First-principles data

W at the Σ3 symmetric tilt boundary with (112) boundary plane and [1-10] tilt axis in fcc Cu, most stable site, solute coverage of 1 atom per 0.63 nm²
functional: r2SCAN meta-GGA
r_min(W–Cu) measured from the solute: 2.55 Å
net atomic charge of the W solute (Bader): 0.58 e
Hirshfeld-projected local moment on the W impurity atom: 0.00 μ_B
tungsten solute atomic volume from Voronoi analysis: 12.5 Å3